First-principles data

We ran r2SCAN meta-GGA on In4Au3K (P4/mmm, no. 123) and found that its incompressibility is 54 GPa.
When ScCuS2 (Pnma, no. 62) is calculated with r2SCAN meta-GGA, the incompressibility is 84 GPa.
When Fe23Y3Gd3 (R3m, no. 160) is calculated with r2SCAN meta-GGA, the incompressibility is 112 GPa.
When Co2FeEr2 (Cmce, no. 64) is calculated with r2SCAN meta-GGA, the incompressibility is 94 GPa.
We ran r2SCAN+D4 on ScSbS3 (R-3m) and found that its incompressibility is 35 GPa.
We ran r2SCAN meta-GGA on V2Sb (Pmmn, no. 59) and found that its incompressibility is 86 GPa.
When VKO3 (Pbcm, no. 57) is calculated with r2SCAN+rVV10, the incompressibility is 37 GPa. Experiment gives it a bulk modulus of 84.7 GPa (single crystal, linear P-V fit, diamond-anvil single-crystal XRD).
We ran r2SCAN meta-GGA on Au3Pd (I4/mmm, no. 139) and found that its incompressibility is 161 GPa.
We ran r2SCAN meta-GGA on Ni2Co13 (P-1, no. 2) and found that its incompressibility is 205 GPa.
When Y6GaTe3Se2 (C2/m) is calculated with r2SCAN+rVV10, the incompressibility is 69 GPa.
We ran r2SCAN meta-GGA on SnIn2O5 (Cmcm, no. 63) and found that its incompressibility is 161 GPa.
We ran r2SCAN+rVV10 on SmLi3Cl6 (R3, no. 146) and found that its incompressibility is 30 GPa.
When La4As2I3 (P-3m1, no. 164) is calculated with r2SCAN+rVV10, the incompressibility is 32 GPa.
When IrAl7Y24O48 (P1, no. 1) is calculated with r2SCAN meta-GGA, the incompressibility is 149 GPa.
We ran r2SCAN meta-GGA on Pt2Mg3Sc3 (P4/mmm, no. 123) and found that its incompressibility is 69 GPa.
When Li18AgTa17O36 (Amm2) is calculated with r2SCAN meta-GGA, the incompressibility is 165 GPa.